Experimentally, PbTiO3 (P4mm) has a Young's modulus of 81 GPa (298 K). At the r²SCAN+U level, pre-perovskite PbTiO3 [I4/m] shows a modulus of elasticity in shear of 42 GPa and a tensile modulus of 103 GPa. As measured, B2O3 (amorphous) has a shear modulus of 6.9 GPa. As measured, B2O3 (amorphous, glass) has a Young's modulus of 17.4 GPa (ultrasonic). According to DFT (r2SCAN), boron oxide-I has a modulus of elasticity in shear of 50 GPa and a tensile modulus of 113 GPa.